Calculated properties

| Crystal | Case | Functional | Remark | Result |
|---|---|---|---|---|
| gaseous Te(SH)2 | name: bis(sulfanyl)tellurium | G0W0@ωB97X-D3(BJ)//ωB97X-D3(BJ) | not checked against measurements | electron binding energy of occupied level 8, numbered downward from the highest with degenerate levels taken together 18.9 eV; electron binding energy of occupied level 9, numbered downward from the highest with degenerate levels taken together 22.6 eV; electron binding energy of occupied level 10, numbered downward from the highest with degenerate levels taken together 23.6 eV |
| gaseous Mg(NCO)2 | name: bis(isocyanato)magnesium | G0W0@ωB97X-D3(BJ)//ωB97X-D3(BJ) | not checked against measurements | electron binding energy of occupied level 8, numbered downward from the highest with degenerate levels taken together 33.4 eV |
| gaseous ZnMe2(NH3) | name: amminedimethylzinc | G0W0@ωB97X-D3(BJ)//ωB97X-D3(BJ) | not checked against measurements | electron binding energy of occupied level 8, numbered downward from the highest with degenerate levels taken together 15.5 eV; electron binding energy of occupied level 9, numbered downward from the highest with degenerate levels taken together 17.7 eV; electron binding energy of occupied level 10, numbered downward from the highest with degenerate levels taken together 20.9 eV; electron binding energy of occupied level 11, numbered downward from the highest with degenerate levels taken together 21.1 eV; electron binding energy of occupied level 12, numbered downward from the highest with degenerate levels taken together 28.7 eV |
| gaseous GaEt | name: ethylgallium | G0W0@ωB97X-D3(BJ)//ωB97X-D3(BJ) | not checked against measurements | electron binding energy of occupied level 8, numbered downward from the highest with degenerate levels taken together 23.8 eV; electron binding energy of occupied level 9, numbered downward from the highest with degenerate levels taken together 25.6 eV; electron binding energy of occupied level 10, numbered downward from the highest with degenerate levels taken together 25.9 eV |
| gaseous Al(NEtMe)3 | name: tris(ethylmethylamido)aluminium | G0W0@ωB97X-D3(BJ)//ωB97X-D3(BJ) | not checked against measurements | electron binding energy of occupied level 8, numbered downward from the highest with degenerate levels taken together 13.7 eV; electron binding energy of occupied level 9, numbered downward from the highest with degenerate levels taken together 13.9 eV; electron binding energy of occupied level 10, numbered downward from the highest with degenerate levels taken together 14.3 eV; electron binding energy of occupied level 11, numbered downward from the highest with degenerate levels taken together 14.6 eV; electron binding energy of occupied level 12, numbered downward from the highest with degenerate levels taken together 15.4 eV; electron binding energy of occupied level 13, numbered downward from the highest with degenerate levels taken together 16.0 eV |